DFT results

[r²SCAN on HSE06 geometries] α-alumina (R-3c, no. 167), complex formed by Mg incorporated on the Al sublattice and Y incorporated on the Al sublattice (MgAl–YAl), charge 0, spin 1/2, about C1 symmetry, nucleus: Al with 6 O at 1.85 to 1.96 Å, 1.96 Å from the atom with the most spin: quadrupole coupling eQVzz/h of ²⁷Al = 4.43 MHz, net spin on the atom (in its Voronoi cell) = 0.000 electrons
[HSE06] wurtzite aluminum nitride (P63mc, no. 186), Sb incorporated on the N sublattice (SbN), charge +2, spin 1, about Cs symmetry, nucleus: Al with 3 N at 1.83 to 1.86 Å and 1 Sb at 2.48 Å, 2.48 Å from the atom with the most spin, mean of 2 alike: quadrupole coupling eQVzz/h of ²⁷Al = 17.2 MHz, field-gradient asymmetry η = 0.22, net spin on the atom (in its Voronoi cell) = 0.100 electrons, net s spin on the atom (in its PAW sphere) = 0.001 electrons, net p spin on the atom (in its PAW sphere) = 0.023 electrons, net d spin on the atom (in its PAW sphere) = 0.014 electrons